First-principles data

r2SCAN predicts that Ge$_{5}$Pt$_{3}$Sm$_{2}$ (space group Ibam) has a cell volume per atom of 19 Å3/atom. r2SCAN gives As$_{2}$LaMgNi$_{2}$ (space group P$\bar{3}$m1) a cell volume per atom of 17 Å3/atom. r²SCAN+rVV10 gives AsClO$_{5}$Rb$_{6}$ (space group F$\bar{4}$3m) a cell volume per atom of 26 Å3/atom. r²SCAN+U predicts that BaNi(SeO₃)₂ (space group No. 62) has a cell volume per atom of 15 Å3/atom. r²SCAN+rVV10 gives LiZr3Se6 (space group P-3m1) a cell volume per atom of 23 Å3/atom. r2SCAN predicts that Au$_{5}$La$_{4}$Pt$_{3}$ (space group Pm) has a cell volume per atom of 23 Å3/atom. r²SCAN+rVV10 gives C22H14N8O14 (space group P-1) a cell volume per atom of 10 Å3/atom. r2SCAN gives BeTa (space group Cmcm) a cell volume per atom of 13 Å3/atom. r2SCAN gives Hf2MnSi2 (space group P4/mbm) a cell volume per atom of 16 Å3/atom. r2SCAN predicts that MoNb$_{4}$Rh$_{5}$ (space group Pmmm) has a cell volume per atom of 15 Å3/atom. r2SCAN predicts that IrPt$_{3}$Sn$_{4}$ (space group P2/m) has a cell volume per atom of 20 Å3/atom. r2SCAN gives Au$_{8}$BaPd$_{4}$ (space group I4/mmm) a cell volume per atom of 19 Å3/atom.